First-principles data

Within optB88-vdW, the (010) surface of GeSiC (No. 8) (6.6 Å thick film) is found to have a WF of 4.8 eV.

Within vdW-DF3-opt2, the (110) surface of BSi2As (No. 122) (9.0 Å thick film) is found to have a WF of 4.7 eV.

Within LDA, a sheet of TeSeF (P-1) (3 layers) (remark: doubtful) is found to have a WF of 5.7 eV.

The (11-20) surface of Ti4Ru (R-3m) (8.8 Å film) was studied in vdW-DF, where its WF equals 3.7 eV.

The (10-10) surface of ScPd6Sn2 (No. 189) (19.4 Å thick film) was studied in r²SCAN+SOC, where its WF equals 4.7 eV.

The (110) surface of Hf5MnFe4 (P4/mmm) (8.8 Å film) was studied in HSE06 (remark: doubtful), where its WF equals 4.4 eV.

The (110) surface of Cu7Al3 (No. 12) (14.3 Å thick film) was studied in LDA (remark: doubtful: the cells may differ in a second way, such as a distortion that only some of them made, so their differences needn't come from the stated change), where its WF equals 4.9 eV.

The (110) surface of ordered W1.5Mo0.5Cr (No. 123) (8.6 Å thick film) was studied in LDA, where its WF equals 5.0 eV.

A (001)-cut slab of CrAl12 (approximately 8 Å thick) was studied in HSE06 (remark: doubtful), where its WF equals 4.1 eV.

The (110) surface of Ba5AuAg4 (No. 123) (5.6 Å thick film) was studied in PBEsol, where its WF equals 2.2 eV.

The (100) surface of CaIrSn (P4/nmm) (4.4 Å film) was studied in r2SCAN, where its WF equals 3.4 eV.

Within HSE06, the (11-20) surface of TiAuAl (P-6m2) (10.9 Å film) is found to have a WF of 4.6 eV.